Calculated properties

Calculations on a nanosheet of InScBiSbTe6 with PET-MAD-S 1.6 (machine-learned potential) yield a formation energy of -0.55 eV/atom. With PBE, we obtain for the (10-10) surface of NaHg2 (P6/mmm) (4.5 Å film) an avg. NN distance r_NN of 3.170 Å, a film thickness t from the outermost nuclear positions of 3.096 Å and a closest atom–atom distance of 3.096 Å. Calculations on the Sb_Nb defect (site 1 of 2) in CrWNbN3 (#156) (25% Sb substitution) with LDA yield a N(E) within ~0.4 eV of E_F of 0.507 states/eV per atom, a spin polarization ratio near the Fermi energy of 9.79 %, a net spin magnetic moment per cell of 3.438 μB and a maximum local spin moment of 1.802 μB. With HSE06, we obtain for the Ta_W defect (next to 3 S and 3 Se) in W2S3Se (#156) (1 in every 8 substituted) (remark: doubtful) a net spin magnetic moment per cell of 0.500 μB and a maximum local spin moment of 0.087 μB. Calculations on the (11-20) surface of MgZn3O4 (P3m1) (8.2 Å film) with r2SCAN+rVV10 yield a surface energy per unit area of 1.43 J m⁻². With r²SCAN, we obtain for In substituting for Se in MgSe2O5 (Pbcn) (1 in 8) a net spin magnetic moment per cell of 1 μB and a maximum local spin moment of 0.259 μB. Calculations on the LiC(010) surface (#71) (21.7 Å slab) with PBEsol yield a surface energy per unit area of 0.93 J m⁻². Calculations on MoTi (#65) with LDA (VWN) yield a N(E) within ~0.2 eV of E_F of 1.209 states/eV per atom and a mean Fermi speed of 4.436 10⁵ m/s. Calculations on CoRuTaTi (#99) with PBEsol yield a N(E) within ~0.2 eV of E_F of 0.888 states/eV per atom, a mean Fermi speed of 2.901 10⁵ m/s, a spin polarization ratio near the Fermi energy of 2.81 % and a maximum local spin moment of 1.070 μB. With PBEsol, we obtain for Nb2TaC3 (#164) a lowest ω_opt(Γ) (< 0 if imaginary) of 125.8 1/cm. Calculations on the V_Mo⁰ defect in MoWSe4 (#187) ((0001) biaxial strain ε = +0.75%, 24-atom cell, relative to the pure elements) with r2SCAN+rVV10 (remark: doubtful: it includes the strain energy of another functional's geometry) yield a formation energy E_f of 5.59 eV. With AM05, we obtain for the V_Cu⁰ defect (site 1 of 2) in Cu2LiNaO4 (#2) (24-atom cell, chemical potentials of the pure elements) (remark: doubtful: it includes the strain energy of another functional's geometry) a formation energy E_f of 4.74 eV. Calculations on InAl2P2As (P3m1) with PBEsol yield a bulk modulus of 75 GPa. With PBEsol, we obtain for ZnHgS2 (#156) a harmonic average of the effective mass of holes over crystal directions of 0.172 mₑ, a G_H of 22.31 GPa, a VRH Young's modulus of 60.20 GPa, a second-order elastic constant C11 of 91.12 GPa and a second-order elastic constant C12 of 50.83 GPa. Calculations on the Al7Co(010) surface (#12) (7.1 Å slab) with PW91 (remark: doubtful: it includes the strain energy of another functional's geometry) yield a surface energy per unit area of 1.15 J m⁻². With LDA, we obtain for MoWSeS3 (#156) (remark: doubtful: it includes the strain energy of another functional's geometry) a formation energy of -0.94 eV/atom.